[r2SCAN+rVV10] α-cristobalite SiO₂(101) surface with 4.9 single silanol groups/nm², reaction Mg-O-H* + TiCl4 → Mg-O-TiCl3* + HCl (next cycle's ligand exchange; following O-H* + MgCp2 → O-Mg(C5H5)* + CpH and then O-Mg(C5H5)* + H2O → O-Mg(OH)* + CpH; the grafted Mg is bonded to two O and one OH of the surface), calculated in a cell of 1.63 square nanometers (remark: this method missed its lab check on barriers; other bonds change too; the reference surface relaxed to a lower form; the starting fragment isn't quite the equation's): ΔE‡ relative to the adsorbed reactants = 0.79 eV, overall E_a (max. rise from any state to a later state, incl. desorption) = 0.92 eV
[r2SCAN+rVV10] clean Ge(001)-2×1, reaction PH2C(CH3)3(g) → PHC(CH3)3* + H* (dissociative adsorption) at the two atoms of one dimer (bare Ge and bare Ge), 2.56 nm² cell (remark: this method missed its lab check on barriers): activation energy with respect to the adsorbed reactant = 0.89 eV, E_TS − E(separated reactants) = -0.66 eV, reverse reaction barrier = 1.09 eV
[RPBE//r2SCAN+rVV10] H-terminated Si(100)-(2×1) (one H per dimer atom), etch step (*Si)2(*SiH)Si(OCH3) + HCl(g) → (*Si)2SiCl(OCH3) + *SiH2 (HCl breaking the Si-Si dimer bond), computational cell spanning 1.18 nm² in the surface plane (remark: r2SCAN+rVV10 missed its lab check on barriers): reaction barrier measured from the adsorbed initial state = 1.43 eV, energy of the transition state with respect to the infinitely separated reactants = 1.38 eV, activation energy of the reverse reaction = 1.63 eV